Calculated properties

| Formula | Case | Functional | Remark | Mo–F separation at the saddle point for the bond that forms [angstrom] | O–Hf separation at the saddle point for the bond that forms [angstrom] | F–Hf separation at the saddle point for the bond that breaks [angstrom] | Minimum possible magnitude of the transition state's imaginary frequency [cm-1] |
|---|---|---|---|---|---|---|---|
| amorphous HfO2 with a surface F density of 6.7 nm⁻² | reaction F* + MoO2Cl2 → MoO2FCl2* (bound by one of its O in the place of that F), surface cell area 1.19 nm² | r²SCAN+rVV10 | one patch of a glass that a learned potential made; the slab has a lower form | 1.98 | 2.09 | 2.55 | 88 |